First-principles data

Q: What does HSE06 on r2SCAN geometries give for an In atom (neighbours O at 2.09, 2.15, 2.18, 2.20, 2.25 and 2.26 Å; nearest metal Ga at 2.79 Å; 4.91 Å from the defect) at an O vacancy with one H 2.4 Å away (charge 0; as H on metal; the missing O was bonded to 2 In and 1 Zn; the metals nearest to the vacant site are In at 1.9 Å, In at 2.3 Å, Zn at 2.4 Å, In at 3.2 Å and Zn at 3.3 Å) in a-InGaZnO4 (low density, 5.53 g/cc) (remark: a learned potential made the glass; this form is never the stable one in HSE06)?
A: The s-projected atomic spin population (PAW sphere) is 0.003 electrons, the p component of the local spin magnetization in the PAW sphere is 0.000 electrons and the spin-up minus spin-down d occupation in the atom's PAW sphere is 0.001 electrons.